Computed values

1. KCoCl3 (P63/mmc), (10-10) surface, 11.8 Å film: PBEsol+DMFT largest lasting moment of a d shell in the paramagnet 2.884 μB, largest instantaneous moment of a d shell 2.905 μB
2. rhombohedral Ti$_2$SbTe$_2$ (#166), neutral tellurium vacancy (V$_{\mathrm{Te}}$), supercell size: 35 atoms, reference: pure elements: HSE06+D3(BJ) (remark: doubtful: it includes the strain energy of another functional's geometry) defect formation energy 3.44 eV
3. tetragonal YZrSb (#139): DFT-PBEsol density of states within about 0.4 eV of the Fermi level 0.900 states/eV per atom
4. monoclinic PtTe$_5$ (#10), (100) face, t$_{film}$ = 5.1 Å: DFT-r2SCAN surface energy 0.30 J/m²